Computed values

Compound	Symmetry	System	Functional	Remark	Result
Co$_{5}$PdNi$_{6}$	Cmmm	neutral Co monovacancy (VCo) (site 1 of 3), periodic cell with 36 atoms	BEEF-vdW	-	density of electronic states g(E) within roughly 0.4 eV on either side of the Fermi level 1.183 states/eV per atom; near-E$_{F}$ spin polarization -72.60 %; total magnetic moment per cell 37.4 Bohr magnetons; maximum spin magnetic moment on a single atom 1.846 Bohr magnetons
PdNb$_{2}$S$_{6}$	C2/m	neutral Nb monovacancy (VNb), periodic cell with 27 atoms	rVV10	-	density of electronic states g(E) within roughly 0.4 eV on either side of the Fermi level 0.265 states/eV per atom
Fe5Co3Pt8	Pm	Ga substituting for Fe (site 3 of 5), 1 in 10	HSE	-	density of electronic states g(E) within roughly 0.4 eV on either side of the Fermi level 0.257 states/eV per atom; near-E$_{F}$ spin polarization -29.86 %; total magnetic moment per cell 50.64 Bohr magnetons; maximum spin magnetic moment on a single atom 3.671 Bohr magnetons
NiCu$_{7}$Zn$_{4}$	P$\bar{1}$	Fe substitutional on Cu (FeCu) (next to 7 Cu, 2 Ni and 3 Zn), 1-in-14 replacement	HSE	-	density of electronic states g(E) within roughly 0.4 eV on either side of the Fermi level 0.240 states/eV per atom; near-E$_{F}$ spin polarization -7.00 %; total magnetic moment per cell 3.817 Bohr magnetons; maximum spin magnetic moment on a single atom 3.337 Bohr magnetons
Mn5Si3-type Zr5Si3	P63/mcm	Cd substituting for Si, 1 in 12	HSE	-	density of electronic states g(E) within roughly 0.4 eV on either side of the Fermi level 0.383 states/eV per atom
tetragonal CuBa2TeO6	I4/mmm, No. 139	-	HSE	-	density of electronic states g(E) within roughly 0.4 eV on either side of the Fermi level 0.000 states/eV per atom; maximum spin magnetic moment on a single atom 0.799 Bohr magnetons
Ta2MoWS8	Pmm2	-	r2SCAN+rVV10	-	density of electronic states g(E) within roughly 0.4 eV on either side of the Fermi level 0.414 states/eV per atom; TaMoS$_{4}$–TaWS$_{4}$ mixing energy (Pmma endmembers as reference) -0.042 meV/atom
HfZr$_{2}$TiC$_{2}$N$_{2}$	C2/m	-	r2SCAN+SOC	-	density of electronic states g(E) within roughly 0.4 eV on either side of the Fermi level 0.302 states/eV per atom
HfZrCS	P6$_{3}$mc	Br substitutional on S (BrS), 1-in-8 replacement	LDA	-	density of electronic states g(E) within roughly 0.4 eV on either side of the Fermi level 0.261 states/eV per atom
Hf3Co2Zn3	P31m	-	optB88-vdW	-	density of electronic states g(E) within roughly 0.4 eV on either side of the Fermi level 0.665 states/eV per atom
NbMo$_{2}$CrC$_{2}$	P3m1	Zr substitutional on Nb (ZrNb), 1-in-4 replacement	r2SCAN+SOC	doubtful: the average over energy may be far from the value at the Fermi level itself, and can even change the other way	density of electronic states g(E) within roughly 0.4 eV on either side of the Fermi level 0.553 states/eV per atom
Pt$_{7}$Cu	Fm$\bar{3}$m	-	WC	-	density of electronic states g(E) within roughly 0.4 eV on either side of the Fermi level 1.185 states/eV per atom